{"compound": "Mo_Ni defect 1.7 Å beneath the Ni/Si-terminated (111) surface of NiSi", "system": "axes b < a < c", "method": "r²SCAN+rVV10 on rescaled rev-vdW-DF2 geometries", "remark": "the same calculation in rev-vdW-DF2 missed its lab check on pure metals", "substitution energy of Mo for Ni relative to solid Mo and ferromagnetic bulk Ni [eV]": 1.48, "energy of segregation from the corresponding site 4.0 Å deep to this site (negative if favorable) [eV]": -0.04}
{"compound": "Sn in place of one Rh atom 4.5 Å below the stepped Rh(211) surface", "method": "rev-vdW-DF2", "remark": "this method missed its lab check on pure metals", "substitution energy referenced to solid α-Sn and solid Rh [eV]": -0.35}
{"compound": "substitutional B impurity at a lattice site 2.2 Å beneath the (0001) surface of Ti", "method": "BEEF-vdW on rescaled rev-vdW-DF2 geometries", "remark": "the same calculation in rev-vdW-DF2 missed its lab check on pure metals; magnetic, but relaxed without spin", "substitutional impurity formation energy (μ_B set by gaseous BH3 minus 3/2 H2, μ_Ti by bulk solid Ti) [eV]": -0.65, "energy of segregation from the corresponding site 4.5 Å deep to this site (negative if favorable) [eV]": -0.30}
{"compound": "As in place of one Si atom 2.7 Å below the Si-terminated hexagonal MoSi2(10-11) surface", "method": "r²SCAN+rVV10 on rescaled rev-vdW-DF2 geometries", "remark": "the same calculation in rev-vdW-DF2 missed its lab check on pure metals", "substitutional impurity formation energy (μ_As set by gaseous AsH3 minus 3/2 H2, μ_Si by bulk solid Si) [eV]": 0.17, "energy of segregation from the corresponding site 4.5 Å deep to this site (negative if favorable) [eV]": -0.12}
{"compound": "substitutional Cu impurity at a lattice site 1.4 Å beneath the (100) surface of Mo", "method": "rev-vdW-DF2", "remark": "this method missed its lab check on pure metals", "Cu_Mo defect formation energy with chemical potentials from solid Cu and solid Mo [eV]": 1.28, "energy of segregation from the corresponding site 4.6 Å deep to this site (negative if favorable) [eV]": -0.01}
{"compound": "Mo in place of one Si atom 5.3 Å below the Si-terminated ZrSi2(021) surface", "system": "axes c < a < b, Mo relaxes off the site", "method": "r²SCAN+rVV10 on rescaled rev-vdW-DF2 geometries", "remark": "the same calculation in rev-vdW-DF2 missed its lab check on pure metals", "Mo_Si defect formation energy with chemical potentials from solid Mo and solid Si [eV]": 2.73}
{"compound": "substitutional Hf impurity at a lattice site 3.6 Å beneath the (100) surface of Cu", "method": "RPBE on rescaled rev-vdW-DF2 geometries", "remark": "the same calculation in rev-vdW-DF2 missed its lab check on pure metals", "Hf_Cu defect formation energy with chemical potentials from solid Hf and solid Cu [eV]": 0.23, "energy of segregation from the corresponding site 5.4 Å deep to this site (negative if favorable) [eV]": 0.08}
{"compound": "substitutional Ga impurity at a lattice site 2.1 Å beneath the (0001) surface of Ru", "method": "BEEF-vdW on rescaled rev-vdW-DF2 geometries", "remark": "the same calculation in rev-vdW-DF2 missed its lab check on pure metals", "substitutional impurity formation energy (μ_Ga set by gaseous GaH3 minus 3/2 H2, μ_Ru by bulk solid Ru) [eV]": -1.54, "energy of segregation from the corresponding site 4.2 Å deep to this site (negative if favorable) [eV]": -0.11}
{"compound": "single N-for-Ni substitution 1.4 Å under the terminating Al plane of NiAl(100)", "system": "N relaxes off the site", "method": "BEEF-vdW on rescaled rev-vdW-DF2 geometries", "remark": "the same calculation in rev-vdW-DF2 missed its lab check on pure metals; the clean slab may be magnetic", "ΔE for host + NH3(g) → host with N replacing one Ni + 3/2 H2(g) + Ni(s, ferromagnetic) [eV]": 0.06}
{"compound": "single O-for-Al substitution in the terminating Al plane of RuAl(100)", "system": "O relaxes off the site", "method": "RPBE on rescaled rev-vdW-DF2 geometries", "remark": "the same calculation in rev-vdW-DF2 missed its lab check on pure metals; metastable, as the impurity lies lower away from the site", "reaction energy for substituting O for Al, consuming H2O(g) and releasing H2(g) and Al(s) [eV]": 2.47, "energy of segregation from the corresponding site 5.8 Å deep to this site (negative if favorable) [eV]": -2.70}
{"compound": "substitutional Ge atom in the top layer of W(100)", "method": "rev-vdW-DF2", "remark": "this method missed its lab check on pure metals", "Ge_W defect formation energy with chemical potentials from solid Ge and solid W [eV]": -1.68, "energy of segregation from the corresponding site 4.6 Å deep to this site (negative if favorable) [eV]": -3.18}
{"compound": "single Ru-for-Mo substitution 1.5 Å under the terminating Si plane of Mo3Si(110)", "method": "BEEF-vdW on rescaled rev-vdW-DF2 geometries", "remark": "the same calculation in rev-vdW-DF2 missed its lab check on pure metals", "Ru_Mo defect formation energy with chemical potentials from solid Ru and solid Mo [eV]": 0.27, "energy of segregation from the corresponding site 4.1 Å deep to this site (negative if favorable) [eV]": -0.16}
{"compound": "Ag in place of one Si atom in the top plane of the Si-terminated C54-TiSi2(111) surface", "system": "axes a < b < c, Ag relaxes off the site", "method": "RPBE on rescaled rev-vdW-DF2 geometries", "remark": "the same calculation in rev-vdW-DF2 missed its lab check on pure metals; the clean surface is partly reconstructed", "Ag_Si defect formation energy with chemical potentials from solid Ag and solid Si [eV]": 0.56, "energy of segregation from the corresponding site 4.4 Å deep to this site (negative if favorable) [eV]": -1.38}
{"compound": "one Al atom replacing one Si atom 6.1 Å under the Si-terminated (111) face of CoSi2", "method": "BEEF-vdW on rescaled rev-vdW-DF2 geometries", "remark": "the same calculation in rev-vdW-DF2 missed its lab check on pure metals; the thin clean slab is slightly more stable with its upper planes slid", "Al_Si defect formation energy with chemical potentials from solid Al and solid Si [eV]": 0.10}
{"compound": "Zn in place of one Ir atom in the top plane of the Ir(100) surface", "method": "BEEF-vdW on rescaled rev-vdW-DF2 geometries", "remark": "the same calculation in rev-vdW-DF2 missed its lab check on pure metals; the real surface reconstructs, unlike this one", "Zn_Ir defect formation energy with chemical potentials from solid Zn and solid Ir [eV]": -0.92, "energy of segregation from the corresponding site 3.8 Å deep to this site (negative if favorable) [eV]": -0.93}
{"compound": "one Mg atom replacing one Al atom 4.0 Å under the Al-terminated (110) face of Al3Ta", "method": "BEEF-vdW on rescaled rev-vdW-DF2 geometries", "remark": "the same calculation in rev-vdW-DF2 missed its lab check on pure metals", "Mg_Al defect formation energy with chemical potentials from solid Mg and solid Al [eV]": 0.96}
{"compound": "Br substituting for one Si atom in the top layer of the Co/Si-terminated CoSi(100) surface", "system": "Br relaxes off the site", "method": "RPBE on rescaled rev-vdW-DF2 geometries", "remark": "the same calculation in rev-vdW-DF2 missed its lab check on pure metals; the clean slab may be magnetic", "substitution energy of Br for Si (Br referenced to gas-phase HBr minus ½ H2, Si to solid Si) [eV]": 0.52}
{"compound": "W in place of one Ti atom 0.2 Å below the TiN(100) surface", "method": "RPBE on rescaled rev-vdW-DF2 geometries", "remark": "the same calculation in rev-vdW-DF2 missed its lab check on pure metals", "W_Ti defect formation energy with chemical potentials from solid W and solid Ti [eV]": 3.23, "energy of segregation from the corresponding site 4.2 Å deep to this site (negative if favorable) [eV]": -0.26}